When the (100) surface of LaSc2Ga2 (space group I4/mmm) (6.6 Å film) is calculated with hybrid DFT (HSE06) (remark: doubtful: it includes the strain energy of another functional's geometry), the E_surf is 1.34 J/m^2. When the (010) surface of Cd2HgSSe2 (space group Cmc21) (3.7 Å film) is calculated with DFT (PBEsol), the E_surf is 0.24 J/m^2. We ran optB88-vdW on a La₃NiIn₃Ge₂(101̄0) slab (space group P6̄2m) (film 19.4 angstroms in thickness) (remark: doubtful: it includes the strain energy of another functional's geometry) and found that its E_surf is 0.98 J/m^2. We ran DFT (r2SCAN) on the (010) surface of SrCF (space group C2/m) (10.2 Å film) and found that its E_surf is 0.71 J/m^2. We ran PET-MAD-S 1.6 (machine-learned potential) on a Rh₅In₆(001) slab (space group Immm) (film 6.8 angstroms in thickness) and found that its E_surf is 1.21 J/m^2. When a Ta₂Nb₄CN₅(100) slab (space group C2/m) (film 5.6 angstroms in thickness) is calculated with r2SCAN+SOC, the E_surf is 2.62 J/m^2. When a SrMgPt₂Sn(100) slab (space group I4̄m2) (film 4.3 angstroms in thickness) is calculated with hybrid DFT (HSE06) (remark: doubtful: it includes the strain energy of another functional's geometry), the E_surf is 0.98 J/m^2. We ran DFT (r2SCAN) on a CoPd₃Ni₄(100) slab (space group I4/mmm) (film 7.4 angstroms in thickness) and found that its E_surf is 2.02 J/m^2. When a RbCaCl₃(100) slab (space group I4/mcm) (film 7.4 angstroms in thickness) is calculated with CHGNet 0.3.0 (machine-learned potential), the E_surf is 0.20 J/m^2. When a BaNiGe(100) slab (space group Pnma) (film 5.9 angstroms in thickness) is calculated with PET-MAD-S 1.6 (machine-learned potential), the E_surf is 0.58 J/m^2. When an Al₅Si(101̄0) slab (space group P6̄2m) (film 8.4 angstroms in thickness) is calculated with r2SCAN+rVV10 (remark: doubtful: it includes the strain energy of another functional's geometry), the E_surf is 1.21 J/m^2. When an Al₂NP(110) slab (space group Pmc2₁) (film 6.0 angstroms in thickness) is calculated with DFT (PBEsol), the E_surf is 0.96 J/m^2. We ran DFT (LDA) on a CaScHf₂N₄(110) slab (space group Imma) (film 11.4 angstroms in thickness) (remark: doubtful: it includes the strain energy of another functional's geometry) and found that its E_surf is 1.58 J/m^2. When a W₇Ag(010) slab (space group Cmmm) (film 11.1 angstroms in thickness) is calculated with DFT (r2SCAN), the E_surf is 3.07 J/m^2. We ran DFT (r2SCAN) on a TaPt(110) slab (space group Cmcm) (film 10.8 angstroms in thickness) and found that its E_surf is 2.21 J/m^2. We ran mBEEF on a LaNiGe(100) slab (space group P4/nmm) (film 4.2 angstroms in thickness) (remark: doubtful: it includes the strain energy of another functional's geometry) and found that its E_surf is 1.01 J/m^2. We ran vdW-DF-C09 on a Rb₂PdF₃Br(110) slab (space group Amm2) (film 5.4 angstroms in thickness) (remark: doubtful: it includes the strain energy of another functional's geometry) and found that its E_surf is 0.41 J/m^2. When a ZrPd₂Cu(100) slab (space group Pmmn) (film 9.1 angstroms in thickness) is calculated with DFT (LDA) (remark: doubtful: it includes the strain energy of another functional's geometry), the E_surf is 1.90 J/m^2. When the (100) surface of Cs2PdH4 (space group P42/mnm) (15.3 Å film) is calculated with hybrid DFT (HSE06), the E_surf is 0.16 J/m^2. When a CaMgTaN₃(001) slab (space group P2₁/m) (film 7.7 angstroms in thickness) is calculated with PET-MAD-S 1.6 (machine-learned potential), the E_surf is 1.84 J/m^2. We ran hybrid DFT (HSE06) on the (001) surface of LaPdSn (space group Pnma) (7.9 Å film) (remark: doubtful: it includes the strain energy of another functional's geometry) and found that its E_surf is 1.24 J/m^2. We ran PET-OMat-S (machine-learned potential) on a Mg₂ScPd(110) slab (space group F4̄3m) (film 7.1 angstroms in thickness) and found that its E_surf is 0.86 J/m^2. We ran MS0 on a Zr₂C(112̄0) slab (space group R3̄m) (film 8.3 angstroms in thickness) (remark: doubtful: it includes the strain energy of another functional's geometry) and found that its E_surf is 2.50 J/m^2. When a Pt₃Au₂Cu₄(100) slab (space group C2/m) (film 8.0 angstroms in thickness) is calculated with rev-vdW-DF2 (remark: doubtful: it includes the strain energy of another functional's geometry), the E_surf is 1.90 J/m^2. We ran vdW-DF-C09 on the (010) surface of LiC2HO2 (space group P-1) (4.7 Å film) (remark: doubtful: it includes the strain energy of another functional's geometry) and found that its E_surf is 0.46 J/m^2. We ran MS-PBEl on a Mg₂PdBi(110) slab (space group P4/mmm) (film 7.0 angstroms in thickness) (remark: doubtful: it includes the strain energy of another functional's geometry) and found that its E_surf is 0.64 J/m^2. We ran SevenNet-0 (machine-learned potential) on a HfZr₂TiO₈(010) slab (space group Imm2) (film 10.1 angstroms in thickness) (remark: doubtful: a label or description may not fit the structure that was computed) and found that its E_surf is 0.88 J/m^2. We ran PET-OMat-S (machine-learned potential) on a La₅RuSn₂(010) slab (space group Pbam) (film 12.5 angstroms in thickness) and found that its E_surf is 0.72 J/m^2. When the (100) surface of KLiZnTe2 (space group C2/m) (18.0 Å film) is calculated with DFT (r2SCAN), the E_surf is 0.33 J/m^2. We ran MACE-MPA-0 (machine-learned potential) on a Ti₂Co₂Pd(101) slab (space group P4/mbm) (film 5.3 angstroms in thickness) and found that its E_surf is 2.11 J/m^2. When a CaScAu₄(110) slab (space group P4/mmm) (film 10.1 angstroms in thickness) is calculated with hybrid DFT (HSE06) (remark: doubtful: it includes the strain energy of another functional's geometry), the E_surf is 0.79 J/m^2. When a TaRuGe(112̄0) slab (space group P6̄m2) (film 10.6 angstroms in thickness) is calculated with DFT (r2SCAN), the E_surf is 2.42 J/m^2.